Simulation summary

BaSrTi2O6 [P4/mmm, No. 123] by hybrid DFT (HSE06) -> calculated bandgap 3.24 eV; vs experiment: Ba0.5Sr0.5TiO3 (alloy, Pm-3m): optical gap 3.96 eV (film)
PtSe2, two-dimensional structure, +1.2% uniaxial strain in its plane, at right angles to a shortest lattice vector by DFT (PBEsol) -> energy relative to the unstrained structure 1.195 meV atom⁻¹, in-plane uniaxial stress (+ tensile, − compressive) 0.828 N/m